Q: What does r²SCAN give for triclinic Sc8InGaAl2N12 (space group P-1) (-4.5% biaxial strain in the (001) plane, other dimensions held) (remark: doubtful)?
A: The low-frequency dielectric constant is 31.7.

Task: estimate the PBEsol result for a sheet of NbMoSe4.
Answer: D(E) averaged from about 0.2 eV below to about 0.2 eV above EF 0.668 states/eV per atom

Q: What does revTPSS give for monoclinic Co3Ni4Cu (space group P2/m)?
A: The total magnetic moment per atom is 0.97 μ_B/atom.

Task: estimate the PBE result for ScTaO4 (space group C2/c).
Answer: calculated direct band gap 3.916 eV

Task: estimate the SevenNet-0 (machine-learned potential) result for orthorhombic FeCoNi2 (space group Pmmm).
Answer: softest optical mode frequency at q = 0 (negative if unstable) 107.3 cm⁻¹

Q: What does PBEsol give for GeO2 (space group I41/amd) (remark: without LO-TO splitting)?
A: The highest optical phonon frequency at Γ is 797 cm⁻¹.
Measurements on GeO2 (rutile, P42/mnm) find a highest zone-centre phonon of 870 cm⁻¹ (single crystal, B2g, Raman).

Q: What does PBEsol+D3(BJ) give for monoclinic KO3Cl (space group P21/m) (remark: doubtful: it includes the strain energy of another functional's geometry)?
A: The formation energy is -0.89 eV/atom.
As measured, it has a formation enthalpy of -391 kJ/mol (298 K).

Task: estimate the PET-OMat-S (machine-learned potential) result for Mg2STe (space group P3m1).
Answer: cell volume per atom 28.3 Å³/atom